- NbTaCN (space group P-6m2), (4,4) superlattice: LDA mean density of states in a window of roughly ±0.4 eV centred on EF 0.463 states/eV per atom